DFT results

Task: estimate the r2SCAN+rVV10 result for monoclinic SnNb₂O₅ in C2/m.
Answer: ΔEf -2.48 eV per atom